Computed values

Calculations on Ru(dmbd)(CO)2 adsorbed on Al-terminated RuAl(100) (dmbd: 2,3-dimethylbutadiene) with RPBE//rev-vdW-DF2 (remark: the same calculation in rev-vdW-DF2 missed its lab check) yield a formation energy ΔEf with respect to solid ruthenium and gaseous CH4, H2O and H2 of 9.19 eV.
Calculations on an O vacancy near the interface of HfO2/SiO2 on the (001) surface of Si (2.2 Å past interface 1, in the a-SiO2 film covering the top (001) face of Si, site's bonded neighbours: 2 Si) with HISS (remark: one site in one model; not converged with the cell's size; the same calculation in HSE06 missed its lab check) yield a spacing of the (q/q−1) and (q+1/q) charge transition levels, U_eff = ε(q/q−1) − ε(q+1/q), at q = +1 of -0.19 eV.
Calculations on the Al(CH3)2 + CoCl2 → Al(CH3)2Cl + CoCl reaction with all species adsorbed on Al/Co-terminated CoAl(110) with rev-vdW-DF2 (remark: the saddle has no imaginary mode on a rigid slab; close to its periodic image, so may depend on the cell's size; a lower path, on which other bonds change too, may exist; the barrier may be too low, as DFT didn't follow the whole path) yield a length of the breaking Co-Cl bond in the transition state of 3.01 angstrom, a dTS(Al-Cl), forming bond of 2.41 angstrom, a net Bader charge of the adsorbate at the transition state of -0.84 e and an E_ZPE(TS) − E_ZPE(IS) of 0.01 eV.
With transition-state theory on optB88-vdW//r2SCAN+rVV10, we obtain for the reaction OH* + EtOH → OEt* + H2O (EtOH = ethanol) on Cu2O(100) slab with 5.6 bridge-bonded OH per nm² (native Cu oxide model) (10 Pa gas pressure, 1.43 nm² cell) (remark: not checked against measurements) an EA (Arrhenius) for volatile product desorption at 250 °C of 0.31 eV and a common logarithm of k_des in s⁻¹ for the volatile product at 250 °C of 12.8.
With HSE06 on r2SCAN geometries, we obtain for an O atom (bonded to 2 In and 2 Zn; 2.74 Å from the defect) at interstitial H (charge -1; as a hydroxyl; nearest metals Zn at 2.3 Å, Zn at 2.4 Å, In at 2.7 Å, In at 2.7 Å and In at 3.1 Å) in amorphous multicomponent oxide with In, Ga and Zn cations in a mole ratio of 5:1:6 (remark: such values missed their lab check; a learned potential made the glass; metals trap two of the electrons, and in HSE06 such forms are almost never as stable as charge +1; includes a lasting rearrangement of the glass) a ¹⁷O NMR quadrupolar coupling parameter C_Q of -2.17 MHz.
Calculations on OCHCHCO(a) → OCCHCO(a) + H(a) on the Co(0001) facet with r2SCAN+rVV10//rev-vdW-DF2 (remark: not checked against measurements) yield a reaction energy relative to isolated adsorbed species, without coadsorbate interactions of -0.02 eV.
With LAK on r2SCAN geometries, we obtain for an O atom (bonded to 1 In and 3 Zn; 3.29 Å from the defect) at interstitial H (charge +1; as a hydroxyl; nearest metals Zn at 2.3 Å, Zn at 2.4 Å, In at 2.4 Å, Zn at 2.4 Å and In at 2.8 Å) in amorphous indium zinc oxide with an atomic In:Zn ratio of 1:2 (remark: such values missed their lab check; a learned potential made the glass) a ¹⁷O NMR quadrupolar coupling parameter C_Q of 3.12 MHz.
With r2SCAN+rVV10//rev-vdW-DF2, we obtain for an adlayer of dmbd on Ru(10-15) (1.35 nm² cell, dmbd: 2,3-dimethylbutadiene) (remark: not checked against measurements; a forced packing, past saturation) an average adsorption energy per adsorbate at a coverage of 3.7 nm⁻² (negative if bound) of -1.71 eV.
With r2SCAN meta-GGA, we obtain for wurtzite AlN with Hf on 8.33% of the cation sites and C on 8.33% of the anion sites (stress-free, one quasi-random Al44Hf4C4N44 cell) a longitudinal acoustic velocity along c (open circuit) of 9.60 km s⁻¹.
With r2SCAN on r2SCAN+rVV10 geometries, we obtain for a surface Si atom (bonded to O and Si, and to 2 F and N of the adsorbate; 0.4 Å below the adsorbate-free surface's top heavy atom) beside reacted NF3 (split into N (on Si) and 3 × F (on Si)) on Si(100)-(2×1) with one OH and one H coadsorbed on each dimer in a non-alternating arrangement along the row (surface coverage 0.85 nm⁻²) (remark: other products may be lower) a Bader charge on Si in the ground state of 2.92 e and a net Bader charge of the core-ionized silicon atom, core-hole charge included of 2.56 e.
With rev-vdW-DF2, we obtain for H atom transfer from adsorbed SiH3CH3 to the Si-terminated NiSi2(111) surface, leaving SiH2CH3* (remark: this method missed its lab check) a forward barrier Ea,fwd, referenced to the adsorbed reactant of 0.73 eV and an apparent activation barrier, referenced to the gas-phase reactant of 0.46 eV.
Calculations on an N DB with three Ga back bonds near the Al2SiO5/(0001) GaN interface (distance from interface 2 1.2 Å, within GaN, (000-1) N-face in contact with Al2SiO5) with HSE06 hybrid DFT (remark: one site in one model; this method failed its lab check on Si and SiC) yield a 0/-1 trap level above the GaN valence band edge of 1.37 eV.
With r2SCAN meta-GGA, we obtain for migration of the Zn_Al–V_Al pair in α-Al (path: the lowest for long-range travel) (remark: a rival form or path lies close; the same calculation in PBEsol missed its lab check) a ΔVm (> 0 if the migration barrier rises under compression) of 3.4 Å^3, a strain derivative of the migration barrier for biaxial strain in the (111) plane (tensile positive), minimum over orientations of -30 meV/%, a dE_m/dε for in-plane biaxial strain, (111) plane (ε > 0 in tension, max. over orientations) of -15 meV/%, a (∂Em/∂ε)_min over orientations, uniaxial stress along [100], tension positive of -49 meV/% and a largest (most positive) strain coefficient of the migration energy among orientations, under uniaxial tension along [100] of 15 meV/%.
With HSE06 on r2SCAN+rVV10 geometries, we obtain for lanthanum and scandium co-doped monoclinic HfO2 (P21/c) on 3.12% and 3.12% of cation sites respectively, with 1.56% of O sites vacant for charge compensation (fully relaxed Hf30LaScO63 supercell, one special quasi-random structure) (remark: not checked against measurements) a calculated band gap (counting any defect levels) of 5.0 eV.
Calculations on Re at the Mo position in 2H-MoSe2 with r2SCAN+rVV10 with HSE06 band edges yield a ZPL (h⁺ capture at q = 0) of 1.05 eV, a reorganisation energy λ for hole capture by a centre of charge 0 of 0.19 eV, an average vibrational quantum for hole capture by a center of charge 0 of 19 meV, a lower-bound estimate of the Huang–Rhys parameter S for hole trapping in charge state 0 of 9.8, a crossing-point barrier for nonradiative multiphonon hole capture by the center in charge state 0 of 1.01 eV and a full width at half maximum of the emission band at 300 K for hole capture at charge 0 of 0.24 eV.
Calculations on gaseous SnEt3 (name: triethyltin) with CCSD(T)//ωB97X-D3(BJ) (remark: not checked against measurements) yield a vertical ionization energy of 6.97 eV, an adiabatic ionization energy of 6.16 eV, an EA_vert of 1.06 eV, an AEA of 1.68 eV and a vertical photodetachment energy of the anion of 2.03 eV.
With r2SCAN on HSE06 geometries, we obtain for N at the O position in argutite (GeO2) (charge 0, spin 1/2, about C2v symmetry, nucleus: N with 3 Ge at 1.91 to 1.93 Å, part of the defect and with the most spin) a ¹⁴N nuclear quadrupole coupling constant of 3.69 MHz and an integrated spin magnetization in the atom's Voronoi volume of 0.879 electrons.
With r2SCAN+rVV10, we obtain for a slab model of the orthorhombic Pca21 HfO2 (010) surface (free-standing, 4 cation layers) (c-axis polarization, 2 H2O added to each side of the slab, in-plane cell area 26 Å²) (remark: not checked against measurements; sensitive to the arrangement of H) an absolute vacuum-level difference between the two surfaces of 0.00 eV and a ΔIP vs. bare film (bulk VBM reference, mean of both surfaces) of -0.59 eV.
With r2SCAN meta-GGA, we obtain for an O atom (bonded to 1 In, 1 Ga and 1 Zn; 2.97 Å from the defect) at an O vacancy holding one H (charge -1; as H on metal; the missing O was bonded to 3 In and 1 Zn; nearest metals In at 2.1 Å, Zn at 2.3 Å, In at 2.5 Å, In at 2.8 Å and Ga at 3.0 Å) in InGaZnO4 in the amorphous phase (remark: not checked against measurements; a learned potential made the glass; it may ionize in a larger cell; metals trap two of the electrons, and in HSE06 such forms are almost never as stable as charge +1; includes a lasting rearrangement of the glass; without the cell's charged background, about 0.2 eV higher per unit of positive charge; with the core hole its sign may differ) an initial-state contribution to the O 1s binding energy shift from the average over O atoms in the defect-free film of -0.29 eV and an initial-state O 1s core-level binding energy shift relative to the same atom in the defect-free structure of 0.10 eV.
With HSE06 on r2SCAN+rVV10 geometries, we obtain for wurtzite Al0.67Sc0.33N alloyed with Ga at 8.33% of the cation sites ((0001) film, -1% biaxial strain, Al28Sc16Ga4N48 SQS cell, homogeneous polarization switching via the h-BN-like structure) a calculated band gap (at the transition state) of 2.7 eV.
Calculations on the Rb–Y pair (neutral atoms, isolated) (lowest-lying state found, unrestricted orbitals) with scalar-relativistic LDA (remark: unlike r2SCAN's) yield a net number of unpaired electrons at 0.3 Å of 2, a net number of unpaired electrons at 0.9 Å of 0.00, a net number of unpaired electrons at 1.2 Å of 2, a net number of unpaired electrons at 1.3 Å of 2, a net number of unpaired electrons at 1.4 Å of 2 and a net number of unpaired electrons at 1.5 Å of 2.
With r2SCAN+rVV10//rev-vdW-DF2, we obtain for the reaction Ir(EtCp)(cod)(g) + 15 NH3(g) → Ir(s) + 15 HCN(g) + 51/2 H2(g) (cod: 1,5-cyclooctadiene) (remark: this method missed its lab check, putting depositions too far uphill) a ΔE_rxn (electronic) of 36.51 eV, a Gibbs reaction energy at 200 °C, all gases at 1 bar each of 14.64 eV, a Gibbs reaction energy at 300 °C, all gases at 1 bar each of 11.31 eV and a Gibbs reaction energy at 400 °C, all gases at 1 bar each of 7.92 eV.
With HSE06 (partly with r2SCAN force constants) + T-matrix and Boltzmann transport, we obtain for H at the O position in bromellite (BeO) (q = -1, H relaxed into a vacancy–H_i-like complex, phonon–electron scattering omitted, n_def = 1 × 10^20 cm^-3, directional avg.) (remark: the same calculation in r2SCAN missed its lab check on dopants that give free carriers; the defect's scattering is probably a little low) a phonon thermal conductivity at 300 K with defect-induced force-constant changes but no mass difference of 162 W/(m K).
Calculations on the reaction O-H* + MoO2Br2 → O-MoO2Br* + HBr at a full inhibitor layer of acetic acid (bound by AcOH + OH* → C2H3O2* + H2O; 3.4 per nm²) on amorphous SiO2 with 4.1 OH per nm² (1.45 nm² cell, gas at 10 Pa) with transition-state theory on rev-vdW-DF2//r2SCAN+rVV10 (remark: not checked against measurements; one patch of a glass that a learned potential made; the slab has a lower form; with estimated vibrations) yield a lg(r_net / s⁻¹) per site, competing pathways excluded, T = 250 °C of -8.6, a lg(r_net / s⁻¹) per site, competing pathways excluded, T = 400 °C of -6.9 and a lg(r_net / s⁻¹) per site, competing pathways excluded, T = 550 °C of -5.8.
Calculations on thermal ALD of CuAl2 on Al-terminated θ-CuAl2(001) from Cu(acac)2, then Al(CH3CH(CH2)CH3)3 (doses: 10 Pa for 2 s then 100 Pa for 10 s, with 5 s purges, acac: acetylacetonate) with a mean-field microkinetic model on RPBE//rev-vdW-DF2 (worse than guessing on published processes) (remark: this model missed its lab check; the precursor already loosens a ligand as it lands; the model has no sink for the precursor's carbon, so any that stays limits growth; saturation is unsure, as dense layers rebuild the surface; no growth of CuAl2, with solid Al2O3 favoured; that may be false, as this functional puts deposition too far uphill) yield a net growth per cycle (GPC) of Al at 100 °C of 0.00 atoms/nm², a net growth per cycle (GPC) of Cu at 100 °C of 0.00 atoms/nm², a net growth per cycle (GPC) of Al at 200 °C of 0.00 atoms/nm², a net growth per cycle (GPC) of Cu at 200 °C of 0.00 atoms/nm², a net growth per cycle (GPC) of Al at 300 °C of 0.00 atoms/nm² and a net growth per cycle (GPC) of Cu at 300 °C of 0.00 atoms/nm².
With r2SCAN ΔSCF on r2SCAN+rVV10 geometries, we obtain for a Hf atom (in C3H9HfO3; bonded to 3 O, and to 3 O of the surface) of the adsorbed product of the step O-H* + Hf(OMe)4 → O-Hf(OMe)3* + MeOH on α-Al2O3 (0001) (hydroxylated, bridging OH: 15.3 nm⁻²) (surface coverage 0.73 nm⁻²) (remark: not checked against measurements; the product may have lower forms; less sure for a transition metal in a compound) a core-level Hf 4f7/2 binding-energy shift (relative to Hf bonded to 4 O in gaseous Hf(OMe)4) of -1.60 eV, an initial-state part of the Hf 4f7/2 shift (relative to Hf bonded to 4 O in gaseous Hf(OMe)4) of -0.64 eV and a final-state (screening) part of the Hf 4f7/2 shift (relative to Hf bonded to 4 O in gaseous Hf(OMe)4) of -0.96 eV.
With DFT-LDA, we obtain for perovskite SrTiO3 with 1 Ti replaced by Zr in a supercell of 4 formula units (monodomain (001) film commensurately strained to LaNiO3, P4 phase, a ≤ b in pseudocubic notation, fixed-strain conditions at 0 K) (remark: the same calculation in r2SCAN+rVV10 missed its lab check; for one orientation of the dopants; the cell is polar, so this may be a frozen ferroelectric's response; omits the quantum motion that keeps real SrTiO3 non-polar) an out-of-plane differential permittivity averaged over fields from −1 to +1 MV/cm of 40.4, an induced out-of-plane polarisation at a field of 1 MV/cm, in the stiffer sense of 3.36 μC/cm2 and an energy density ∫E dP on charging to 1 MV/cm in the stiffer of the two out-of-plane directions of 1.62 J/cm³.
Calculations on Ba (Fm-3m) with RPBE + Boltzmann transport with electron-phonon scattering (remark: the same calculation in r2SCAN missed its lab check on Hall coefficients for a constant mean free path; the lattice has imaginary phonons at 295 K in one or more functionals) yield an ordinary low-field Hall coefficient RH at 295 K (negative for electrons) of 40.9 ×10⁻¹⁰ m³/C and a phonon-limited Hall mobility μH at 295 K of 65 cm²/Vs.
Calculations on w-Ga0.75Sc0.25N with 6.25% O on the anion sublattice and 2.08% compensating vacancies on the cation sublattice (fully relaxed Ga35Sc12N45O3 supercell, one special quasi-random structure) with r2SCAN+rVV10 (remark: not checked against measurements) yield a lattice parameter a of 3.267 angstrom and a lattice constant c of 5.191 angstrom.
Calculations on a ferroelectric o-phase (Pca21) ZrO2 (001) layer between two grounded Pd (111) contacts (monodomain ferroelectric 8 cation layers thick, fcc Pd strained to be commensurate with it, sharp interfaces, zero of polarization at cubic fluorite) with PBEsol with a finer k-mesh on r2SCAN+rVV10 geometries (remark: the same calculation in HSE06 missed its lab check; the electrode is strained by up to 5.9%) yield an electron barrier height for polarization directed away from the interface of 2.01 eV, a conduction-band offset from the electrode Fermi level (P toward the interface) of 2.31 eV, a φBp at the interface where P points from the electrode into the film of 1.82 eV and an EF − EV at the interface that the polarisation points towards of 1.52 eV.
With PBE0-D3(BJ)//ωB97X-D3(BJ), we obtain for the gas-phase dissociative ionization e⁻ + ZnMe(OCH2CF3) → ZnMe⁺ + OCH2CF3 + 2 e⁻ (remark: not checked against measurements) a thermodynamic threshold energy at 0 K of 11.09 eV.
With LAK on r2SCAN geometries, we obtain for an O atom (bonded to 4 In; 2.93 Å from the defect) at an O vacancy holding one H (charge +1; as H on metal; the missing O was bonded to 3 In; nearest metals In at 1.9 Å, In at 2.2 Å, In at 2.8 Å, In at 3.3 Å and In at 3.6 Å) in amorphous multicomponent oxide with In, Ga and Zn cations in a mole ratio of 10:1:1 (remark: such values missed their lab check; a learned potential made the glass) a ¹⁷O NMR quadrupolar coupling parameter C_Q of 2.88 MHz.